{"compound": "rhombohedral AsBiTe3", "space_group": "R3m", "method": "PET-OMAD-S+D3(BJ) (machine-learned potential)", "volume [Å³/atom]": 28.3}